First-principles data

With DFT-PBEsol, we obtain for ScHfTaO6 (P42nm) (+3% [100] uniaxial strain) a calculated lowest direct band-gap energy E_dir of 3.519 eV. Calculations on BiCuO2 (P63/mmc) with TPSSh yield a calculated lowest direct band-gap energy E_dir of 2.222 eV. With HLE17, we obtain for Na2Au2Se3S (Amm2) a calculated lowest direct band-gap energy E_dir of 0.995 eV. With GW (G₀W₀@HSE06), we obtain for YSc6GaN8 (Cmmm) a calculated lowest direct band-gap energy E_dir of 1.396 eV. Calculations on Cd3HgZn2Te6 (Cm) (+3% biaxial strain in the (100) plane, other dimensions held) with hybrid DFT (HSE06) yield a calculated lowest direct band-gap energy E_dir of 1.083 eV, a strain energy of 15.70 meV/atom and an average of the two in-plane principal stresses (tension taken as positive) of 2.372 GPa. Calculations on Ag2CO3 (P21/m) (at 12 GPa) with DFT (LDA) yield a calculated lowest direct band-gap energy E_dir of 1.245 eV. Calculations on Ba2SeF2 (I4/mmm) with hybrid DFT (HSE06) yield a calculated lowest direct band-gap energy E_dir of 3.836 eV. With r2SCAN+D3(BJ), we obtain for Hf2Pt2TlSb (I-42d) (on the lattice of Hf2Pt2AlSb) a calculated lowest direct band-gap energy E_dir of 0.981 eV.